First-principles data

cesium silver gadolinium bromide (Cs2AgGdBr6) (space group Fm-3m) was studied in r2SCAN, where its formation energy equals -1.82 eV per atom.
Within r2SCAN, NbAg (space group P4/nmm) is found to have a formation energy of 0.26 eV per atom.
gadolinium zirconium antimonide (GdZrSb) (space group I4/mmm) was studied in r2SCAN, where its formation energy equals -0.93 eV per atom.
Within r2SCAN+rVV10, actinium lead bismuth antimonide (Ac2PbBiSb3) (space group P-4m2) is found to have a formation energy of -0.80 eV per atom.
lead technetium oxide (PbTcO3) (space group Fd-3m) was studied in r2SCAN, where its formation energy equals -1.48 eV per atom.
actinium copper iridium oxide (Ac4Cu3IrO12) (space group C2/m) was studied in r2SCAN, where its formation energy equals -2.26 eV per atom.
MgHgF4 (space group Cmmm) was studied in r2SCAN, where its formation energy equals -2.65 eV per atom.
Within r2SCAN, lithium thallium scandium fluoride (LiTl2ScF6) (space group P-3m1) is found to have a formation energy of -3.06 eV per atom.
calcium dysprosium vanadium oxide (CaDyV2O6) (space group P-1) was studied in r2SCAN+U, where its formation energy equals -3.14 eV per atom.
lead cobalt vanadium oxide (Pb2CoVO5) (space group Pnma) was studied in r2SCAN+U, where its formation energy equals -1.65 eV per atom.
iron indium tin sulfide (Fe3InSnS2) (space group R-3m) was studied in r2SCAN, where its formation energy equals -0.24 eV per atom.
Within HSE06+D3, iron chloride (FeCl3) (space group Imm2) is found to have a formation energy of -1.16 eV per atom. As measured, FeCl3 (R-3) has a formation enthalpy of -96.4 kcal/mol (291 K).